According to r²SCAN, Cu at the Si site of the Σ9 (221) symmetric tilt grain boundary about [1-10] in fluorite CoSi2 (boundary loaded with 2.36 solute atoms per nm²) has a min. Cu-Si interatomic distance, d_min of 2.25 Å, a min. Cu-Co interatomic distance, d_min of 2.29 Å, a Bader charge on the copper solute of -0.19 e and a change in grain boundary normal expansion with respect to the clean boundary of -0.05 Å.